Computed values

bare Mo(110) slab, tricarbonyl(trimethylenemethane)ruthenium adsorbed on a full inhibitor layer of pyridine (bound by pyridine → C5H4N* + ½ H2; 4.6 per nm²), less one molecule per cell,, 1.54 nm² supercell
functional: r²SCAN+rVV10
remark: not checked against measurements
ΔE_ads for the molecularly adsorbed state (negative = stable): -0.58 eV

bare W(110) slab, tetrakis(dimethylamido)hafnium adsorbed on a full inhibitor layer of 3-hexyne (bound by hexyne → C6H9* + ½ H2; 3.4 per nm²), less one molecule per cell,, 1.48 nm² supercell
functional: optB88-vdW//r²SCAN+rVV10
remark: not checked against measurements
ΔE_ads for the molecularly adsorbed state (negative = stable): -1.06 eV

non-crystalline SiO2 with 4.1 surface OH groups per square nanometer, HfI4 adsorbed on a full inhibitor layer of acetic acid (bound by AcOH + OH* → C2H3O2* + H2O; 3.4 per nm²), less one molecule per cell,, 1.45 nm² supercell
functional: r²SCAN+rVV10
remark: not checked against measurements; one patch of a glass that a learned potential made; the slab has a lower form
ΔE_ads for the molecularly adsorbed state (negative = stable): -1.39 eV

bare Ru(0001) slab, tetraisopropoxohafnium adsorbed on a full inhibitor layer of (dimethylamino)trimethylsilane (bound by SiMe3(NMe2) → SiC5H14N* + ½ H2; 1.9 per nm²), less one molecule per cell,, 1.57 nm² supercell
functional: r²SCAN+rVV10
remark: not checked against measurements
ΔE_ads for the molecularly adsorbed state (negative = stable): -2.28 eV